{"compound": "K2O6SnTa", "space_group": "Fm-3m", "method": "vdW-DF-cx", "density of electronic states g(E) within roughly 0.4 eV on either side of the Fermi level [states/eV per atom]": 0.489}
{"compound": "Ca2BN", "space_group": "C2/m", "system": "neutral Ca vacancy (3-fold site), 24-atom cell, from the pure elements", "method": "DFT (r2SCAN)", "defect formation enthalpy ΔHf [eV]": 2.47}
{"compound": "Al7La4NiPd6Pt2", "space_group": "Amm2", "system": "middle pair", "method": "hybrid DFT (HSE06)", "density of electronic states g(E) within roughly 0.4 eV on either side of the Fermi level [states/eV per atom]": 0.565}
{"compound": "GdLiO2", "space_group": "Pnma", "method": "DFT (r2SCAN)", "net spin moment [μ_B/atom]": 1.75}
{"compound": "Al3As2GaP2", "space_group": "Pm", "method": "DFT (PBEsol)", "bulk modulus B [GPa]": 79}
{"compound": "O8SiSn6", "space_group": "F-43m", "method": "r2SCAN+rVV10", "remark": "doubtful: it includes the strain energy of another functional's geometry", "enthalpy of formation [eV/atom]": -1.77}
{"compound": "BrClCs4N6", "space_group": "Cmmm", "method": "hybrid DFT (HSE06)", "remark": "doubtful", "hole conductivity effective mass (directional harmonic mean) [m_e]": 3.529}
{"compound": "ZrPd2Sb", "space_group": "P63/mmc", "system": "As substituting for Sb, 1 in 8", "method": "AM05", "density of electronic states g(E) within roughly 0.4 eV on either side of the Fermi level [states/eV per atom]": 0.562}